Computed values

Calculations on ScCuB [Cmcm] with DFT-LDA (remark: doubtful: it includes the strain energy of another functional's geometry) yield a formation enthalpy of -0.5 eV atom⁻¹.

With r2SCAN meta-GGA, we obtain for In6Ga2Bi [C2/m] (remark: doubtful: it includes the strain energy of another functional's geometry) a formation enthalpy of 0.1 eV atom⁻¹.

With HSE06 hybrid DFT, we obtain for FeCoPt3Ni4 [Cm] a formation enthalpy of -0.4 eV atom⁻¹.

With vdW-DF2, we obtain for Sr5Ca [P4/mmm] (remark: doubtful: it includes the strain energy of another functional's geometry) a formation enthalpy of 0.0 eV atom⁻¹.

With r2SCAN meta-GGA, we obtain for MnZnCr3AlSe8 [R3m] a formation enthalpy of -0.9 eV atom⁻¹.

Calculations on Cu3Co2Pt4 [C2/m] with GGA-PBEsol yield a formation enthalpy of -0.1 eV atom⁻¹.

With r2SCAN meta-GGA, we obtain for CrHg5O6 [C2/c] a formation enthalpy of -0.8 eV atom⁻¹.

With optB86b-vdW, we obtain for Sc3Pd2Cu [P4/mmm] (remark: doubtful: it includes the strain energy of another functional's geometry) a formation enthalpy of -0.7 eV atom⁻¹.

With mBEEF, we obtain for Mo4Se5Te3 [Cm] (remark: doubtful: it includes the strain energy of another functional's geometry) a formation enthalpy of -0.5 eV atom⁻¹.

With SevenNet-0 (machine-learned potential), we obtain for Au3Zn [P-6m2] a formation enthalpy of -0.1 eV atom⁻¹.

Calculations on NbMnCoGa [F-43m] with MACE-MPA-0 (machine-learned potential) yield a formation enthalpy of -0.2 eV atom⁻¹.

With DFT-LDA, we obtain for Zr2PtGeSi [C2/m] (remark: doubtful: it includes the strain energy of another functional's geometry) a formation enthalpy of -1.1 eV atom⁻¹.

Calculations on Cd3Zn2Te5 [Cm] with GAM yield a formation enthalpy of -0.4 eV atom⁻¹.

With MACE-MPA-0 (machine-learned potential), we obtain for RbTlZn2Sb2 [P-3m1] a formation enthalpy of -0.2 eV atom⁻¹.

With HSE06 hybrid DFT, we obtain for MgHgPb2S2Se2 [P2/m] a formation enthalpy of -0.6 eV atom⁻¹.

Calculations on Fe2Co8Ni5Pd [Cm] with PET-OMat-S (machine-learned potential) yield a formation enthalpy of 0.0 eV atom⁻¹.

Calculations on WMoSi2 [P4mm] with MS-PBEl (remark: doubtful: it includes the strain energy of another functional's geometry) yield a formation enthalpy of -0.3 eV atom⁻¹.

Calculations on Ta4NbW5 [P4/mmm] with GGA-PBEsol yield a formation enthalpy of -0.1 eV atom⁻¹.

With PET-OMAD-S (machine-learned potential), we obtain for Sc10SnSiSe8 [P4/m] a formation enthalpy of -1.5 eV atom⁻¹.

Calculations on BaGa4Al3 [P4/mmm] with GGA-PBEsol yield a formation enthalpy of -0.2 eV atom⁻¹.

Calculations on Cs2RbI3 [Immm] with GGA-PBEsol yield a formation enthalpy of -1.7 eV atom⁻¹.

Calculations on Ge3Si [P2_1/m] with r2SCAN meta-GGA yield a formation enthalpy of 0.0 eV atom⁻¹.

Calculations on K3ScH4F2 [P-1] with DFT-LDA (remark: doubtful: it includes the strain energy of another functional's geometry) yield a formation enthalpy of -1.5 eV atom⁻¹.

Calculations on Nb8CuNi3Al12 [R-3m] with GGA-PBEsol yield a formation enthalpy of -0.5 eV atom⁻¹.

Calculations on Cu4SiGeS6 [P1] with GGA-PBEsol yield a formation enthalpy of -0.4 eV atom⁻¹.

Calculations on LiPdH [P4/mmm] with HSE06 hybrid DFT (remark: doubtful: it includes the strain energy of another functional's geometry) yield a formation enthalpy of -0.5 eV atom⁻¹.

With r2SCAN meta-GGA, we obtain for VMo4 [C2/m] a formation enthalpy of -0.1 eV atom⁻¹.

With GGA-PBEsol, we obtain for FrCsTeCl6 [F-43m] a formation enthalpy of -1.4 eV atom⁻¹.

With optB88-vdW, we obtain for Pd6InSb [I4/mmm] (remark: doubtful: it includes the strain energy of another functional's geometry) a formation enthalpy of -0.2 eV atom⁻¹.

With DFT-LDA, we obtain for SrYPb6 [Fm-3m] a formation enthalpy of -0.4 eV atom⁻¹.

With PET-OMat-S (machine-learned potential), we obtain for LaYCu2 [Fm-3m] a formation enthalpy of -0.2 eV atom⁻¹.

Calculations on Re2VSe5Te [Cm] with SevenNet-l3i5 (machine-learned potential) (remark: doubtful: it includes the strain energy of another functional's geometry) yield a formation enthalpy of -0.3 eV atom⁻¹.